Within PBEsol on HSE06 geometries, Ca on Al's site next to Ti on Al's site in wurtzite AlN in P63mc (charge -1, spin 1/2, about Cs symmetry, nucleus: Al with 4 N at 1.83 to 1.90 Å, 3.1 Å from the atom with the most spin, mean of 2 alike) (remark: the isotropic part lacks core polarization) is found to have an isotropic ²⁷Al hyperfine coupling a of 20.7 MHz and an axial ²⁷Al hyperfine coupling b (A∥ = a + 2b) of 0.75 MHz.
Mg on Al's site next to Mg on Al's site in α-Al2O3 in R-3c (charge -1, spin 1/2, about C1 symmetry, nucleus: Al with 6 O at 1.83 to 2.01 Å, 1.83 Å from the atom with the most spin) was studied in HSE06 (remark: the isotropic part lacks core polarization), where its isotropic ²⁷Al hyperfine coupling a equals -24.9 MHz and its axial ²⁷Al hyperfine coupling b (A∥ = a + 2b) equals 1.12 MHz.